NiCaGe2 (space group Cmcm, no. 63)
functional: DFT-r2SCAN
volume: 18 Å³ per atom

AlCd2AgTe4 (space group I-42m, no. 121)
functional: DFT-r2SCAN
electronic permittivity by r2SCAN: 7.53

Mg2TeO5 (space group Cmcm, no. 63)
functional: derived from diffusion Monte Carlo on cohesion (with LDA's fixed nodes) and from the RPA on formation and cohesion (on r²SCAN's orbitals)
shortfall of the RPA's cohesive energy: 0.08 eV per atom

Li5Ni2Fe5O12 (space group P2/m)
functional: r²SCAN+U
calculated band gap: 1.7 eV